Calculated properties

We ran r2SCAN meta-GGA on NaLiAg2I4 [P2/m] and found that its heat of formation is -0.84 eV per atom.
We ran rev-vdW-DF2 on Cs5IBr4 [C2/m] and found that its heat of formation is -1.80 eV per atom.